Formula; Symmetry; Case; Functional; Result
orthorhombic SnSi₃C₂Ge₂; Cmm2; -; PET-OMat-S (machine-learned potential); "modulus of rigidity (Hill average) 41.05 GPa; aggregate Young's modulus Y (VRH) 107.3 GPa; ν_VRH 0.307; longitudinal sound velocity vl (polycrystalline) 5.652 km s⁻¹; aggregate shear-wave velocity VS 2.981 km s⁻¹; Debye temperature ΘD from the average sound velocity 388.0 K"
tetragonal SrSnN₂; P4/nmm; keeping the SrTiN₂ lattice; MACE-MPA-0 (machine-learned potential); "elastic constant C11 179.8 GPa; elastic constant C12 237.3 GPa; elastic constant C13 122.9 GPa; elastic constant C33 314.1 GPa; elastic constant C44 41.79 GPa"